{"compound": "SnGe2SiS8", "space_group": "P-4", "method": "r²SCAN", "mean electron effective mass [m_e]": 0.88}
{"compound": "Sr2AlNbO6", "space_group": "Fm-3m", "method": "GGA-PBEsol", "remark": "without LO-TO splitting", "highest zone-center phonon frequency [cm-1]": 841}